Simulation summary

With r²SCAN, we obtain for Li6MgTe4 (Cmcm) an atomic volume of 25 Å3/atom.